DFT results

With r2SCAN meta-GGA, we obtain for an O atom (bonded to 2 Ga; to 2 Ga and 1 Zn without the defect; 2.41 Å from the defect) at an O vacancy holding one H (charge -1; as H on metal; the missing O was bonded to 1 In, 2 Ga and 1 Zn; nearest metals Ga at 1.9 Å, Ga at 2.2 Å, In at 2.3 Å, Ga at 2.9 Å and Zn at 3.0 Å) in low-density amorphous InGaZnO₄ (4.75 g/cm³) (remark: such values missed their lab check; a learned potential made the glass; metals trap two of the electrons, and in HSE06 such forms are almost never as stable as charge +1) a ¹⁷O C_Q of -5.60 MHz and an EFG asymmetry parameter η of 0.45.